DFT results

PBEsol+D3(BJ) gives Na2In2TeSe3 [C2] an electron effective mass m* of 0.20 m₀. r2SCAN meta-GGA gives ordered K2.5Rb0.5Au2Br0.5Cl0.5 [Imm2] an electron effective mass m* of 0.34 m₀. r2SCAN meta-GGA gives HfCaN2 [I-42d] an electron effective mass m* of 0.52 m₀. DFT-LDA predicts that RhZrLiSi [F-43m] has an electron effective mass m* of 0.44 m₀. r2SCAN meta-GGA gives Pb3BaSbSe2Br [Immm] (remark: doubtful: the gap is so narrow that the bands may be inverted) an electron effective mass m* of 0.18 m₀. MS1 predicts that RbClF2 [R-3m] has an electron effective mass m* of 1.36 m₀. r2SCAN+D3(BJ) predicts that Cu2B2STe2Se [C2] has an electron effective mass m* of 0.35 m₀. DFT-LDA predicts that AlGaNP [Cc] (remark: doubtful) has an electron effective mass m* of 0.33 m₀. rVV10 predicts that Sc3AsSe3Te3 [R3m] has an electron effective mass m* of 0.70 m₀. r2SCAN+D4 predicts that Cs3Tl2InO6 [C2/m] has an electron effective mass m* of 0.33 m₀. DFT-LDA gives GaAl6Sb4As3 [R3m] an electron effective mass m* of 0.08 m₀. DFT (PBEsol) gives Pb2Hg2ZnS5 [I-4m2] an electron effective mass m* of 1.38 m₀. rev-vdW-DF2 predicts that Cs3RbSr2Ca2As4 [Fmm2] has an electron effective mass m* of 0.21 m₀. DFT (PBEsol) predicts that Cd6SSeTe4 [P3m1] (remark: doubtful: the gap is so narrow that the bands may be inverted) has an electron effective mass m* of 0.05 m₀. HSE06 hybrid DFT predicts that BiSb3STe5 [R3m] has an electron effective mass m* of 0.36 m₀. r2SCAN meta-GGA predicts that GaLiSi [P6_3/mmc] (remark: doubtful: the gap is so narrow that the bands may be inverted) has an electron effective mass m* of 0.11 m₀.